Computed values

According to DFT (PBEsol), a gallium-on-tin substitution (Ga_{Sn}) (site 3 of 6) in AuCuSn₂ (space group No. 1) (substituted fraction x = 1/12) has a DOS within ~0.4 eV of EF of 0.351 states/eV per atom.

According to HSEsol, LaY2Ni4Zn2 (space group C2/m) has a DOS within ~0.4 eV of EF of 0.475 states/eV per atom.

At the DFT (r2SCAN) level, a lithium-on-nickel substitution (Li_{Ni}) (next to 4 Fe, 4 Ni and 4 Pt) in Fe₃CoPtNi₃ (space group No. 99) (substituted fraction x = 1/12) shows a DOS within ~0.4 eV of EF of 0.678 states/eV per atom, a spin polarisation in the vicinity of the Fermi level of -57.46 %, a net spin magnetisation per cell of 50.35 Bohr magnetons and a maximum local spin moment of 3.064 Bohr magnetons.

According to r2SCAN+rVV10, an arsenic-on-bismuth substitution (As_{Bi}) in Au₃Sn₂Bi₂ (space group No. 12) (doped with 12.5% arsenic) has a DOS within ~0.4 eV of EF of 0.377 states/eV per atom.

According to r2SCAN-L, SrPdP (space group No. 109) has a DOS within ~0.4 eV of EF of 0.450 states/eV per atom.

According to OFR2, a neutral niobium monovacancy (V_{Nb}) in TiNb₂Ge₆ (space group No. 21) (simulation box of 36 atoms) has a DOS within ~0.4 eV of EF of 0.370 states/eV per atom.

At the MS1 level, a scandium-on-hafnium substitution (Sc_{Hf}) in HfPtGa (space group No. 190) (substituted fraction x = 1/12) shows a DOS within ~0.4 eV of EF of 0.342 states/eV per atom.

According to DFT (PBEsol), Hf substituting for La in LaAg2Al3 (space group P6/mmm) (1 in 9) has a DOS within ~0.4 eV of EF of 0.319 states/eV per atom.

At the DFT (r2SCAN) level, a neutral nitrogen monovacancy (V_{N}) (next to 6 W) in NbW₄CrN₆ (space group No. 187) (simulation box of 48 atoms) (remark: not the ground state; doubtful: the cells may differ in a second way, such as a distortion that only some of them made, so their differences needn't come from the stated change) shows a DOS within ~0.4 eV of EF of 0.376 states/eV per atom, a spin polarisation in the vicinity of the Fermi level of 2.76 %, a net spin magnetisation per cell of 9.415 Bohr magnetons and a maximum local spin moment of 2.202 Bohr magnetons.

According to DFT (PBEsol), Zn substituting for Mo in A15 Mo3Al (space group Pm-3n) (1 in 24) has a DOS within ~0.4 eV of EF of 0.516 states/eV per atom.

At the GFN1-xTB (tight binding) level, Pt₅S₃Se₆Te (space group No. 156) shows a DOS within ~0.4 eV of EF of 0.296 states/eV per atom.

According to OFR2, Mg₄IrRhSn₂ (space group No. 187) has a DOS within ~0.4 eV of EF of 0.399 states/eV per atom.